Computed values

When Ia-3 Dy2O3(110) on P-4m2 Si3Ge(112) [diamond structure (110)] is calculated with r2SCAN+rVV10, the work per unit area to separate the interface into two free surfaces is 2.04 J m⁻², the minimum interfacial distance is 1.70 Å and the interface dipole potential step ΔV is -3.31 eV.
When largely disordered PtTl/Al2O3 is calculated with r2SCAN (remark: a learned potential made the glass; this method failed its lab check), the effective work function of the metal on the dielectric is 4.335 eV.
We ran r2SCAN on TiGe2(010)/Ge(001) contact with Al dopant atoms on interfacial Ge sites (impurity sheet density 1.24×10¹⁴ cm⁻²) (remark: the contact is strongly strained; an idealized interface; this method failed its lab check) and found that its relative energy when substituting for Ge in the bulk-like region of Ge (main interface site = 0) is 0.51 eV, its energy at the substitutional site in the seventh Ge atomic layer relative to the main interface site is 0.46 eV, its energy at the substitutional site in the third Ge atomic layer relative to the main interface site is 0.25 eV, its energy difference ΔE (substitutional site in the 2nd Ge atomic plane minus main interfacial site) is 0.00 eV, its site energy w.r.t. the main interface site (substitutional, 1st Ge atomic layer) is 0.01 eV and its energy for Ge-site substitution in the second TiGe2 atomic layer with respect to the main interfacial site is 0.08 eV.
We ran r2SCAN+rVV10 on Fd-3m MgSc2S4(110) on R-3c LaAlO3(11-20) and found that its work per unit area to separate the interface into two free surfaces is 1.30 J m⁻², its minimum interfacial distance is 1.90 Å and its interface dipole potential step ΔV is 0.66 eV.
When the O-terminated diamond(100)/Gd3Si5 interface is calculated with r2SCAN with HSE06 band edges (remark: this method failed its lab check; 4f levels left out), the n-type Schottky barrier is 2.91 eV and the p-type Schottky barrier is 2.39 eV.
When the GaSb(100)/Mo2N interface is calculated with r2SCAN, the specific interface energy γ_i is 0.93 J m⁻².
When cubic TiN(100) deposited on cubic YSe(100) is calculated with r2SCAN+rVV10, the work per unit area to separate the interface into two free surfaces is 0.88 J m⁻², the minimum interfacial distance is 2.52 Å and the Φ(TiN) − Φ(YSe) is 0.12 eV.
We ran r2SCAN+rVV10 with HSE06 band edges on monoclinic B4C(010) covered by rhombohedral PdCoO2(0001) (remark: this method failed a lab check: a barrier's change between two metals on one substrate) and found that its n-type Schottky barrier is 2.37 eV and its p-type Schottky barrier is 1.41 eV.